Simulation summary

Crystal & Space group & Functional & Result \\
\hline
CEuNi$_3$Sm$_4$ & Cmcm & r²SCAN & formation energy from the elements -0.25 eV/atom \\
Ca2SBr2 & Pnma & the RPA on formation and cohesion (on r²SCAN's orbitals) & RPA atomization energy per atom 3.90 eV/atom; RPA formation energy -2.27 eV/atom \\
F$_3$Ir$_2$O$_2$ & Imm2 & r²SCAN & cell volume per atom 11.7 Å3/atom \\
Cu$_2$FPSe$_4$ & C2 & r²SCAN+rVV10 & magnetic moment 0.00 μB per atom \\
Mg3Be2SiON4 & P3m1 & r²SCAN & K$_0$ 209 GPa \\
CdHoMnO$_6$Sc & P$\bar{1}$ & r²SCAN+U & ρ 7.04 g/cm³; decomposition energy ΔE$_d$ (compound minus competing phases) 19 meV atom⁻¹ \\
MgAg4Bi2 & C2/m & r²SCAN+rVV10 & ρ 9.18 g/cm³; decomposition energy ΔE$_d$ (compound minus competing phases) 28 meV atom⁻¹; cohesive energy per atom 2.84 eV/atom; DOS(E$_F$) 0.27 per eV per atom \\
MgMn$_2$Te$_3$ & I$\bar{4}$m2 & r²SCAN+rVV10 & ρ 4.51 g/cm³; decomposition energy ΔE$_d$ (compound minus competing phases) 23 meV atom⁻¹; cohesive energy per atom 3.41 eV/atom \\